DFT results

Mg6InAl (P4/mmm), Mn substituting for Mg (next to 4 In and 8 Mg), 1 in 24 | BLYP (remark: doubtful) | net spin moment of the cell 3.168 μB
magnesium boron nitride (Mg3BN3) (P4/mmm, no. 123), B-site Cu, 1-in-8 replacement | r²SCAN | lattice constant a 3.080 Å | lattice constant c 7.913 Å | mean distance from the doped site to its 2 nearest neighbours 1.789 Å | change in volume per atom 0.567 %